Computed values

We ran LDA on PdPtSe4O10 [P-1] (remark: doubtful: it includes the strain energy of another functional's geometry) and found that its mixing enthalpy with respect to C2/c PtSe2O5 and C2/c PdSe2O5 is -0.757 meV/atom.